Calculated properties

With LAK on r2SCAN geometries, we obtain for a Ga atom (neighbours O at 1.88, 1.89, 1.95, 1.95 and 2.07 Å; nearest metal Ga at 2.84 Å; 4.44 Å from the defect) at an O vacancy holding one H (charge 0; as H on metal; the missing O was bonded to 3 Ga; nearest metals Ga at 1.9 Å, Ga at 2.0 Å, Ga at 3.0 Å, Ga at 3.0 Å and Ga at 3.0 Å) in a-Ga₂O₃ (remark: not checked against measurements; a learned potential made the glass; the isotropic part lacks core polarization; this form is never the stable one in HSE06) an isotropic hyperfine coupling a_iso of gallium-69 of 87.0 MHz, a ⁶⁹Ga principal hyperfine coupling (smallest in magnitude) of 84.0 MHz, a ⁶⁹Ga hyperfine tensor eigenvalue of second-largest magnitude of 85.0 MHz and a ⁶⁹Ga HFC tensor principal value of greatest magnitude of 91.0 MHz.

Calculations on the reaction N-H* + MoCl5 → N-MoCl4* + HCl at a full inhibitor layer of trichloro(propyl)silane (bound by Si(nPr)Cl3 + H* → SiC3H7Cl2* + HCl; 2.6 per nm²) on amorphous Si₃N₄ with surface densities of 4.3 NH₂ and 4.3 NH per nm² (1.16 nm² cell, gas at 10 Pa) with transition-state theory on r2SCAN+rVV10 (remark: not checked against measurements; from a constrained structure, not a true saddle; its edge-sharing tetrahedra may be unusually reactive; one patch of a glass that a learned potential made; the slab has a lower form; with estimated vibrations) yield an Arrhenius activation energy referenced to the adsorbed state at 400 °C of 1.83 eV, a log₁₀ of the Arrhenius prefactor for the surface reaction starting from the adsorbed state, in s⁻¹, at 400 °C of 10.7, a log10(k/s⁻¹) from the adsorbed state at 400 °C of -3.0, a base-10 logarithm of the reverse rate coefficient in s⁻¹ at 400 °C of 11.8 and a log10 of the reaction probability per surface collision at 400 °C of -15.0.

Calculations on interstitial O in RuAl (Pm-3m) (under 1 bar of O2, if no compound forms) with r2SCAN+rVV10 on rescaled r2SCAN geometries (remark: not checked against measurements; beyond the dilute limit, so only a formal value) yield a log10 of the equilibrium concentration of dissolved O in atoms per host atom at 100 °C of 9.8, a log10 of the equilibrium concentration of dissolved O in atoms per host atom at 400 °C of 3.4 and a log10 of the equilibrium concentration of dissolved O in atoms per host atom at 800 °C of 0.5.

Calculations on the etch step *WCl4 + *Cl → WCl5(g) (the W is an adatom, and takes Cl from the terrace) on W(110) with 5.3 Cl per nm² on its terrace (1.13 nm² cell) with r2SCAN+rVV10 (remark: not checked against measurements; the open-shell product is less sure) yield an E_rxn to the isolated products of 5.96 eV and an energy change on desorption of the gaseous product of 5.52 eV.

Calculations on the reaction Mo(C6H6)2 → Mo(C6H6)* + C6H6 on H-terminated Si(100)-(2×1), one H per surface dimer atom (1.18 nm² cell, gas at 10 Pa) with transition-state theory on optB88-vdW//r2SCAN+rVV10 (remark: not checked against measurements; other bonds change too) yield a kB T² d ln k_des/dT for the gaseous product at 250 °C of 0.39 eV and a log10(k_des/s⁻¹) of the gaseous product at 250 °C of 11.3.

Calculations on N on O's site in a stack of orthorhombic Hf0.5Zr0.5O2 between W(001) electrodes with 6.0 more O per nm² (9.1 Å from the electrode's outer plane at interface 2, in the orthorhombic Hf0.5Zr0.5O2, at a site bonded to 2 Hf + 1 Zr, 7.5×10¹³ per cm²) with LAK (remark: one site in one model) yield a defect charge state q at the Fermi level of the electrode of -1 e, an electrons donated by the defect to the electrode (Bader) of -0.41 and a Bader effective charge of the N atom (negative = electrons gained) of -1.75 e.

Calculations on a Zn atom (bonded to 4 O; 3.23 Å from the defect) at an O vacancy holding one H (charge +1; as H on metal; the missing O was bonded to 3 Ga; nearest metals Ga at 1.7 Å, Ga at 2.7 Å, Zn at 3.2 Å, Ga at 3.3 Å and Zn at 3.5 Å) in In-Ga-Zn oxide (amorphous, 1:2:1 metal atomic ratio) with r2SCAN meta-GGA (remark: not checked against measurements; a learned potential made the glass; without the cell's charged background, about 0.2 eV higher per unit of positive charge; with the core hole its sign may differ) yield an initial-state Zn 1s core-level shift (CLS) from the mean Zn binding energy in the defect-free film of -0.18 eV and an initial-state Zn 1s core-level binding energy shift relative to the same atom in the defect-free structure of -0.26 eV.

With r2SCAN meta-GGA, we obtain for LiC6 (P6/mmm) (remark: not checked against measurements) a product of bulk resistivity and electron mean free path for current along a, with constant mean free path of 9.38 ×10⁻¹⁶ Ω m², a product of bulk resistivity and electron mean free path for current along c, with constant mean free path of 40.6 ×10⁻¹⁶ Ω m² and a product of bulk resistivity and electron mean free path, averaged over current directions, with constant mean free path of 12.6 ×10⁻¹⁶ Ω m².

Calculations on an H atom (neighbours Zn at 1.72 Å (which has 3 O), In at 1.90 Å (4 O); nearest O at 2.67 and 2.91 Å) at an O vacancy holding one H (charge +1; as H on metal; the missing O was bonded to 1 In and 2 Ga; nearest metals Zn at 2.0 Å, In at 2.3 Å, Ga at 2.7 Å, Ga at 3.1 Å and Ga at 3.4 Å) in In-Ga-Zn oxide (amorphous, 1:4:1 metal atomic ratio) with LAK on r2SCAN geometries (remark: such values missed their lab check, which had only other elements; a learned potential made the glass; includes a lasting rearrangement of the glass) yield an electric quadrupole coupling constant C_Q of the ²H nucleus of 0.053 MHz and an electric field gradient asymmetry parameter of 0.45.

Calculations on an M-phase (P21/c) HfO₂ (-111) film with 6 layers of metal ions and vacuum on both sides (2×1 cell, bare, doped with 1 Si for Hf per 87 Å² cell, dopants in the second cation layer) with r2SCAN on r2SCAN+rVV10 geometries (remark: the same calculation in r2SCAN+rVV10 missed its lab check) yield a segregation energy relative to the film center (negative = favorable) of -0.068 eV per Si.

With r2SCAN-D4/SMD//B3LYP-D4, we obtain for Si(CH₃)₃–OSiH₃ + OH⁻(aq) (Si–O cleavage, low-k SiCOH cluster model) (3 further explicit waters, etchant at 1 mol/L, associative path) (remark: this method missed its lab check; the change with temperature is unreliable) a log10 of the per-bond transition state theory rate in s⁻¹ at 80 °C in 1 M etchant of 0.8.

Calculations on a Zn atom (bonded to 4 O; 2.96 Å from the defect) at an O vacancy holding one H (charge +1; as H on metal; the missing O was bonded to 1 In and 2 Ga; nearest metals Ga at 1.7 Å, In at 2.2 Å, Ga at 2.5 Å, Zn at 3.0 Å and Ga at 3.5 Å) in low-density a-InGaZnO₄ model with ρ = 5.53 g·cm⁻³ with r2SCAN meta-GGA (remark: such values missed their lab check; a learned potential made the glass) yield a C_Q(⁶⁷Zn) of -14.5 MHz and an electric field gradient asymmetry parameter of 0.53.

Calculations on O-deficient t-ZrO₂ (P42/nmc) with 1.56% of O sites vacant and uncompensated (clamped to the polar phase's (111) plane at +2% biaxial strain, in its own lowest orientation, Zr32O63 cell) with DFT-LDA (remark: not checked against measurements) yield a mean electronic dielectric constant of 5.80.

Calculations on Sr₄In₂N (I4₁/amd) (r2SCAN structure) with GGA-PBEsol yield a Fermi velocity averaged over the Fermi surface of 3.31 ×10⁵ m/s.

Calculations on a short-circuited Hf(0001)/HfO₂(001)/Hf(0001) capacitor with a polar Pca2_1 film (8 cation planes thick, hcp Hf strained to fit the film, abrupt single-domain model, polarization counted from cubic fluorite) with r2SCAN+rVV10 (remark: this method missed its lab check; the electrode is strained by up to 5.6%; includes any change in the interface's bonding) yield a ΔΦB for electrons (P away from electrode − P toward electrode) of -0.43 eV, an electron barrier for polarization away from the electrode minus that for polarization toward it, with the difference scaled to a thick film of -0.39 eV and an effective charge-screening length l_eff of -0.031 Å.

With PBEsol ΔSCF on r2SCAN+rVV10 geometries, we obtain for a surface Al atom (bonded to 6 Ni and 4 Al, and to I of the adsorbate; 0.1 Å below the adsorbate-free surface's top heavy atom; one of 4 alike) beside reacted SiI4 (split into Si (on Al and Ni) and 4 × I (on Al and Ni)) on bare (110) face of NiAl (coverage 1.08 per nm²) (remark: its lab check passed, but had no case like this; its calibration, in a metal, may not carry over; other products may be lower) an Al 2p3/2 BE (vs. EF, one-point calibration to experiment) of 72.73 eV.

Calculations on a single Cu atom adsorbed on TiN(111) with a complete O overlayer at the bulk-continuation N sites with r2SCAN+rVV10 (remark: this method missed its lab check on barriers; an idealized termination) yield a ΔE_hop, easy direction of 0.148 eV.

Calculations on a free-standing 0.68 nm thick (110) film of MoSi2 (I4/mmm) (3 atomic layers, with 5.6 H atoms/nm² adsorbed in an ordered layer on the top face, 300 K, current along [1-1-1]) with r2SCAN meta-GGA (remark: not checked against measurements) yield a ballistic conductance normalised to width of 3.41 G₀/nm, an area-specific ballistic conductance G_bal/A of 0.389 ×10¹⁵ S/m², a ballistic conductance per area normalized to the bulk value of 2.88, a σ/σ_bulk (same constant τ) of 1.92 and a ballistic conductance normalised by that of the bare film for the same transport direction of 0.686.

With r2SCAN+rVV10, we obtain for polar orthorhombic (Pca21) ZrO2 with La on 6.25% of the cation sites, Si on 3.12% of the cation sites and compensating vacancies on 1.56% of the O sites (stress-free, one quasi-random Zr29La2SiO63 cell, single domain, axis 1 the long one and 3 along the polarization as counted from fluorite) (remark: not checked against measurements) an elastic constant C44 of 33 GPa, an elastic constant C55 of 52 GPa and an elastic constant C66 of 66 GPa.

Calculations on a free-standing (101) film of 5 cation layers cut from tetragonal (P42/nmc) Hf0.5Zr0.5O2 (indexed on a 3.6 × 3.6 × 5.2 Å cell, Hf and Zr in alternate planes, with 1 NH3 taken up on each face per 45 Å² cell) with one-shot HSE06 on r2SCAN+rVV10 orbitals and geometries (remark: not checked against measurements; it may have no barrier to the lower form; only metastable) yield a surface formation energy (mean of both faces, relative to the crystal and free NH3 at 0 K) of 0.8 J m⁻², a formation energy relative to monoclinic P21/c bulk and gas-phase NH₃ at 0 K of 340.4 meV per cation and a ΔE_ads per NH₃ vs. the bare slab (exothermic if negative) of -1.175 eV.

With PBEsol ΔSCF on r2SCAN+rVV10 geometries, we obtain for a C atom (in C2H5O; bonded to 3 H and C) of reacted Si(OEt)4 (split into C6H15O3Si (on O) and C2H5O (on Si)) on dried non-crystalline SiO₂ with strained, surface-exposed Si and free OH at an areal density of 1.4 nm⁻² (coverage 0.69 per nm²) (remark: not checked against measurements; one small patch, and a learned potential made the glass; the surface is metastable, as it has a lower form; other products may be lower) a core-level C 1s binding-energy shift (relative to C bonded to 3 H and C in gaseous Si(OEt)4) of 0.14 eV.

With PBE0-D3(BJ), we obtain for the gas-phase reaction SnH2I2 → SnH2I + I a bond dissociation energy at 298 K (as an enthalpy) of 256.6 kJ mol⁻¹ and a ΔS_rxn at 298 K and 1 bar of 137 J/(mol K).

With B2GP-PLYP-D3(BJ)//ωB97X-D3(BJ), we obtain for the gas-phase dissociative ionization e⁻ + MoEtCl → MoCl + C2H5⁺ + 2 e⁻ (remark: not checked against measurements) an Eth (thermochemical, 0 K) of 10.62 eV.

With r2SCAN + spin-orbit coupling, we obtain for YPb₂ (Cmcm) (r2SCAN structure, axes c < a < b) a ballistic-limit conductance per cross-sectional area, current crossing the (001) plane of 0.496 ×10¹⁵ S/m², a ballistic-limit conductance per cross-sectional area, current crossing the (100) plane of 0.441 ×10¹⁵ S/m², a ballistic-limit conductance per cross-sectional area, current crossing the (010) plane of 0.354 ×10¹⁵ S/m², a ballistic-limit conductance per cross-sectional area, current crossing the (110) plane of 0.437 ×10¹⁵ S/m², a ballistic-limit conductance per cross-sectional area, current crossing the (101) plane of 0.453 ×10¹⁵ S/m² and a ballistic-limit conductance per cross-sectional area, current crossing the (011) plane of 0.495 ×10¹⁵ S/m².